DFT results

- Cd$_{2}$Sn$_{2}$SiO$_{8}$ (C2/m, #12), under 7.5 GPa pressure: PBEsol (remark: doubtful) reciprocal of the direction-averaged inverse hole effective mass 1.735 m0
- C4H4N6S2 (C2/c), at 2 GPa: rVV10 (remark: doubtful) reciprocal of the direction-averaged inverse hole effective mass 2.270 m0
- YTaN2O (P4mm), at 5 GPa: PBEsol reciprocal of the direction-averaged inverse hole effective mass 0.399 m0
- C$_{8}$H$_{20}$Cl$_{4}$Se$_{2}$Sn (P2$_{1}$/c, #14), under 0.5 GPa pressure: r2SCAN+D3(BJ)-ATM reciprocal of the direction-averaged inverse hole effective mass 2.826 m0
- C$_{3}$H$_{9}$In (P4$_{2}$/n, #86), under 3 GPa pressure: LDA reciprocal of the direction-averaged inverse hole effective mass 1.229 m0
- AgZn2GaTe4 (I-42m): PBEsol reciprocal of the direction-averaged inverse hole effective mass 0.164 m0
- CH$_{4}$N$_{2}$Se (Pmc2$_{1}$, #26), fixed CH$_{4}$N$_{2}$S cell: rVV10 (remark: doubtful: a control may not isolate what it is meant to, or may not be quite as described) reciprocal of the direction-averaged inverse hole effective mass 0.916 m0
- C$_{5}$H$_{7}$I$_{2}$N$_{5}$ (Pnma, #62): TASK reciprocal of the direction-averaged inverse hole effective mass 5.067 m0
- C$_{4}$H$_{10}$F$_{4}$PbS$_{2}$ (P2$_{1}$/c, #14): r2SCAN+D3(BJ) (remark: doubtful) reciprocal of the direction-averaged inverse hole effective mass 7.688 m0
- Na$_{6}$AsPS$_{8}$ (Pm, #6), [001] axis strained uniaxially by -1%: vdW-DF-cx (remark: doubtful) reciprocal of the direction-averaged inverse hole effective mass 2.742 m0
- CdCoC4N4Se4 (I-4): r2SCAN (remark: doubtful) reciprocal of the direction-averaged inverse hole effective mass 2.753 m0
- NaLi2CrF6 (R-3): MS1 (remark: doubtful) reciprocal of the direction-averaged inverse hole effective mass 8.328 m0
- ordered Ge$_{0.5}$Si$_{2}$Sn$_{0.5}$C$_{2}$ (I$\bar{4}$, #82): r2SCAN+D3(BJ) (remark: doubtful) reciprocal of the direction-averaged inverse hole effective mass 0.710 m0
- C7H5BrS2 (P21): r2SCAN reciprocal of the direction-averaged inverse hole effective mass 2.516 m0
- Ba$_{3}$CdO$_{4}$ (Cmmm, #65), fixed Ba$_{3}$SrO$_{4}$ cell: LDA (remark: doubtful) reciprocal of the direction-averaged inverse hole effective mass 0.923 m0
- wurtzite MgTe, +5.4% shear deformation between [1$\bar{1}$00] and [11$\bar{2}$0]: PBEsol reciprocal of the direction-averaged inverse hole effective mass 0.497 m0, E(ε) − E(0) 3.301 meV atom⁻¹, tangential stress 0.587 GPa
- C$_{4}$H$_{3}$Cl$_{2}$NS (P2$_{1}$/c, #14): TASK reciprocal of the direction-averaged inverse hole effective mass 3.041 m0
- InHgGaF$_{6}$ (P312, #149): PBEsol reciprocal of the direction-averaged inverse hole effective mass 1.149 m0, optical transition energy (median) 5.335 eV
- Bi3InS6 (R-3m), R-3m order with 17% unlike pairs: r2SCAN+D3(BJ) reciprocal of the direction-averaged inverse hole effective mass 0.658 m0, ΔE vs. R3m order 0.518 meV atom⁻¹
- Zr$_{3}$PtS$_{8}$ (P$\bar{3}$m1, #164): r2SCAN+D3(BJ) reciprocal of the direction-averaged inverse hole effective mass 1.214 m0
- C$_{10}$H$_{4}$F$_{3}$NO$_{2}$S (P2$_{1}$/c, #14): LAK (remark: doubtful) reciprocal of the direction-averaged inverse hole effective mass 4.924 m0
- wurtzite BeSe (P6$_{3}$mc, #186): SCAN reciprocal of the direction-averaged inverse hole effective mass 0.456 m0
- Si$_{2}$H$_{2}$Cl$_{4}$ (P2$_{1}$/c, #14), fixed Ge$_{2}$H$_{2}$Cl$_{4}$ cell: rVV10 (remark: doubtful) reciprocal of the direction-averaged inverse hole effective mass 3.748 m0
- YScCu$_{2}$O$_{4}$ (P$\bar{3}$m1, #164), -2.4% isotropic strain within the (0001) plane: PBEsol (remark: doubtful) reciprocal of the direction-averaged inverse hole effective mass 1.598 m0